Zr3Os5Al (R-3m) by DFT-PBE -> net magnetization 0.00 μB/atom